Computed values

Formula	Space group	System	Functional	(+/0) donor level above the valence band [eV]	(+/0) donor level below the conduction band [eV]	(0/-) acceptor level above the valence band [eV]	(0/-) acceptor level below the conduction band [eV]	(-/2-) double acceptor level above the valence band [eV]	(-/2-) double acceptor level below the conduction band [eV]
Ca₂Ge	Pnma	Geᵢ	DFT-HSE06	0.27	0.47	0.34	0.40	0.55	0.19